First-principles data

## ordered Si0.375Ge0.625 [P-43m], N_Ge (next to 4 Ge), 1-in-20 replacement
PBE results
lattice constant a: 5.585 Å
mean distance from the doped site to its 4 nearest neighbours: 2.133 Å
change in volume per atom: -3.286 %